[r²SCAN+rVV10] NaLiBa2Sb2 (space group Pmma): density = 4.57 g/cm³, energy above competing phases = 30 meV/atom, cohesive energy = 3.21 eV/atom
[r2SCAN] CaGa2AsH2 (space group #1): density = 4.07 g/cm³, energy above competing phases = 52 meV/atom, cohesive energy = 3.01 eV/atom